Simulation summary

| Compound | System | Functional | Remark | Result |
|---|---|---|---|---|
| low-density a-InGaZnO4 (ρ = 5.24 g/cm³) | O atom (bonded to 1 Ga and 3 Zn at 1.88 to 2.04 Å), defect-free, quenched sample 1 | LAK on r2SCAN geometries | such values missed their lab check; a learned potential made the glass; the sign means little, as η is near 1 | oxygen-17 quadrupolar coupling C_Q 1.89 MHz |
| amorphous In-Ga-Zn oxide (In:Ga:Zn = 3:1:2) | O atom (bonded to 3 In and 1 Zn; 3.57 Å from the defect) at interstitial H (charge -1; as a hydroxyl; nearest metals Zn at 2.2 Å, In at 2.4 Å, In at 2.6 Å, In at 2.7 Å and Ga at 3.0 Å) | HSE06 on r2SCAN geometries | such values missed their lab check; a learned potential made the glass; metals trap two of the electrons, and in HSE06 such forms are almost never as stable as charge +1 | oxygen-17 quadrupolar coupling C_Q 2.52 MHz |
| amorphous In-Ga-Zn oxide (In:Ga:Zn = 1:1:2) | O atom (bonded to 1 In, 1 Ga and 2 Zn at 2.02 to 2.11 Å), defect-free, quenched sample 4 | r2SCAN with semicore states | such values missed their lab check; a learned potential made the glass; the sign means little, as η is near 1 | oxygen-17 quadrupolar coupling C_Q 3.58 MHz |
| amorphous multicomponent oxide with In, Ga and Zn cations in a mole ratio of 2:1:1 | O atom (bonded to 2 In and 1 Ga; 2.66 Å from the defect) at interstitial H (charge +1; as a hydroxyl; nearest metals In at 2.6 Å, In at 2.7 Å, In at 2.7 Å, Zn at 2.8 Å and Ga at 3.2 Å) | r2SCAN meta-GGA | such values missed their lab check; a learned potential made the glass | oxygen-17 quadrupolar coupling C_Q 3.70 MHz; quadrupolar asymmetry 0.60 |
| amorphous multicomponent oxide with In, Ga and Zn cations in a mole ratio of 2:1:2 | O atom (bonded to 3 In and 1 Zn; 2.74 Å from the defect) at an O vacancy (charge 0; the missing O was bonded to 2 In and 2 Zn; nearest metals Zn at 1.6 Å, Zn at 1.7 Å, In at 1.9 Å, In at 2.6 Å and Ga at 3.4 Å) | HSE06 on r2SCAN geometries | such values missed their lab check; a learned potential made the glass | oxygen-17 quadrupolar coupling C_Q -1.98 MHz |